A two-dimensional (2D) nanosheet of CrI3 was studied in DFT-PBEsol, where its largest single-site spin moment (m_max) equals 2.921 μ_B. CsRb2NiF5 (space group P4/mbm) was studied in PBE+U, where its largest single-site spin moment (m_max) equals 1.780 μ_B. Within DFT-PBE, NbTiO4 (space group Pca2_1, No. 29) (-3.6% biaxial strain in the (100) plane, other dimensions held) is found to have a largest single-site spin moment (m_max) of 0.216 μ_B, a strain energy of 38.87 meV/atom and a direction-averaged in-plane stress σ_ip (positive for tension) of -14.81 GPa. TlV2Sr4O9 (space group Fmm2, No. 42) was studied in DFT-r2SCAN, where its largest single-site spin moment (m_max) equals 0.730 μ_B. Fe3LiCs2F12 (space group C2/m, No. 12) was studied in DFT-r2SCAN, where its largest single-site spin moment (m_max) equals 4.280 μ_B. Within DFT-PBE, In3Co2Si (space group Fd-3m, No. 227) is found to have a largest single-site spin moment (m_max) of 0.000 μ_B. Within LAK, EuGaAl3 (space group I-4m2) (+2% biaxial strain in the (001) plane, other dimensions held) is found to have a largest single-site spin moment (m_max) of 6.419 μ_B. A two-dimensional (2D) nanosheet of VSSe (-1% biaxial strain in its plane) was studied in DFT-PBE, where its largest single-site spin moment (m_max) equals 0.901 μ_B, its strain energy equals 2.610 meV/atom and its avg. in-plane σ_2D (tension > 0) equals -1.244 N/m. Within DFT-r2SCAN, FeInSr2O5 (space group Ima2, No. 46) is found to have a largest single-site spin moment (m_max) of 3.990 μ_B. NiSnSbF7 (space group Cmcm, No. 63) was studied in PBE+U, where its largest single-site spin moment (m_max) equals 1.830 μ_B. CeAu4Si2 (space group Cmmm) was studied in DFT-r2SCAN, where its largest single-site spin moment (m_max) equals 0.954 μ_B. NbRuBa2O6 (space group P4/mmm, No. 123) (+3% uniaxial strain along [110], other dimensions held) was studied in HSE03, where its largest single-site spin moment (m_max) equals 0.838 μ_B.